DFT results

According to r²SCAN+rVV10, the reaction [C2H5O]* + HfCp(NMe2)3 → NMe2* + [C2H5O]Hf(C5H5)(NMe2)2 (HfCp(NMe2)3 = (cyclopentadienyl)tris(dimethylamido)hafnium) at a full inhibitor layer of ethanol (bound by EtOH + OH* → C2H5O* + H2O; 5.9 per nm²) on amorphous HfO2 with 6.7 OH per nm² (1.19 nm² cell) (remark: not checked against measurements; in the adsorbed product the ligand only bridges to the surface; one patch of a glass that a learned potential made) has a ΔE_rxn (separated reactants → adsorbed products) of 1.91 eV. At the HSE level, a N–Ga defect pair (N_O–Ga_Si) in α-quartz silica [P3221] (charge -1, spin 1/2, about C1 symmetry, nucleus: N with 1 Si at 1.69 Å and 1 Ga at 1.87 Å, part of the defect and with the most spin) shows an isotropic part of the nitrogen-14 hyperfine tensor of 22.9 MHz, a nitrogen-14 anisotropic hyperfine parameter (A∥ − a)/2 of 40.0 MHz, a CQ(¹⁴N) of 5.65 MHz, an asymmetry parameter of the electric-field-gradient (EFG) tensor of 0.44, a Voronoi spin population of the atom of 0.905 electrons and a net s-electron spin within the atom's projector augmented-wave sphere of 0.019 electrons. According to r²SCAN with semicore states, the 36 Ga atoms in amorphous GaZnO_x (Ga/Zn = 1/1) (pristine structure from quench run 1) (remark: such values missed their lab check; a learned potential made the glass) has a mean absolute ⁷¹Ga quadrupolar coupling constant C_Q over all sites of 17.3 MHz, a site-averaged magnitude of the ⁷¹Ga NMR quadrupolar coupling C_Q (30 sites with 4 O in the first coordination shell) of 17.4 MHz and a site-averaged magnitude of the ⁷¹Ga NMR quadrupolar coupling C_Q (6 sites with 5 O in the first coordination shell) of 16.5 MHz. At the r²SCAN+SOC level, Hg2Sr3 [P4/mbm] (at the r2SCAN equilibrium geometry) (remark: a lower, magnetic state may exist) shows a ρλ along the a axis at constant λ of 41.2 ×10⁻¹⁶ Ω m², a (ρ₀λ)_c, constant mean free path of 24.0 ×10⁻¹⁶ Ω m² and a resistivity-mean free path product ρλ in the constant-λ approximation (from the orientationally averaged conductivity) of 33.2 ×10⁻¹⁶ Ω m². According to r²SCAN+rVV10, atomic N adsorbed on a free monolayer of h-BN (adsorbate density 0.74 nm^-2) has a distortion energy of the surface on adsorption of 1.02 eV, an interaction energy of the deformed adsorbate and surface of -1.24 eV, an adsorption energy contribution from nonlocal vdW correlation of -0.08 eV, a ΔE_ZPE on adsorption of 0.09 eV and a highest harmonic vibrational frequency of the adsorbate of 1161 cm⁻¹. According to r²SCAN+SOC, As4Nb5Pd4 [I4/m] (at the r2SCAN equilibrium geometry) has a Sharvin conductance per unit area through the (001) plane of 0.324 ×10¹⁵ S/m², a Sharvin conductance per unit area through the (100) plane of 0.271 ×10¹⁵ S/m², a Sharvin conductance per unit area through the (110) plane of 0.269 ×10¹⁵ S/m², a Sharvin conductance per unit area through the (101) plane of 0.320 ×10¹⁵ S/m² and a Sharvin conductance per unit area through the (111) plane of 0.315 ×10¹⁵ S/m². At the r²SCAN-D4//ωB97X-D3(BJ) level, the gas-phase dissociation TaMeCl2 → TaCl2 + CH3 (remark: not checked against measurements; a ground state's spin is unsure) shows a BDE(0 K) of 2.92 eV. According to PBEsol on HSE06 geometries, a Ni dopant on a Si site (Ni_Si) in 4H-silicon carbide (4H polytype, charge -1, spin 3/2, on the hexagonal site of Si, about C3v symmetry, nucleus: C with 4 Si at 1.87 to 1.90 Å, 4.76 Å from the atom with the most spin, mean of 6 alike) has a carbon-13 contact hyperfine coupling of 3.55 MHz, an anisotropic ¹³C HFC A_aniso (A∥ = A_iso + 2A_aniso) of 1.05 MHz and a Voronoi spin population of the atom of 0.026 electrons.